Computed values

formula	space group	theory	remark	result
Sm$_{2}$ReC$_{2}$	Pnma, no. 62	r2SCAN meta-GGA	-	L* (CIELAB colour) 72; colour parameter a* -3; color parameter b* 4; C*$_{ab}$ 5
BaAuInSn$_{2}$	Imm2, no. 44	r2SCAN meta-GGA	-	unscreened plasma frequency 4.05 eV; root-mean-square Fermi velocity 7.56 ×10⁵ m/s; interconnect figure of merit ρλ 24.1 ×10⁻¹⁶ Ω m²; smallest principal plasma frequency 3.40 eV; plasma frequency along the direction where it is highest 4.86 eV; product of resistivity and electron mean free path along the most favourable axis 17.7 ×10⁻¹⁶ Ω m²
Ni$_{5}$AuZn$_{6}$	Cmmm, no. 65	r2SCAN meta-GGA	-	electronic density of states at the Fermi level N(E$_{F}$) 0.26 per eV per atom
Ho$_{3}$NSe$_{3}$	C2/c, no. 15	HSE06 hybrid DFT	4f levels left out	theoretical min. direct gap 2.34 eV
FrLi2Bi	Pmmn	r2SCAN+rVV10	-	hull distance 0.0 meV atom⁻¹; density 5.48 g cm⁻³; SOC-corrected formation energy -0.583 eV per atom
Sr$_{4}$ZnSi$_{3}$	Pmm2, no. 25	r2SCAN meta-GGA	-	real permittivity ε′ at 633 nm 7.3; imaginary part of the dielectric function at 633 nm 9.9
Cu$_{2}$ZrTeSeS	C2/m, no. 12	r2SCAN meta-GGA	-	hole effective mass along b 0.26 mₑ; effective mass of holes at an angle of 22° to [10−1] 1.7 mₑ; effective mass of holes at an angle of 29° to [101] 3.3 mₑ
LaYS2	R3m	r2SCAN meta-GGA	-	L* (CIELAB colour) 67; colour parameter a* 16; color parameter b* 21; C*$_{ab}$ 26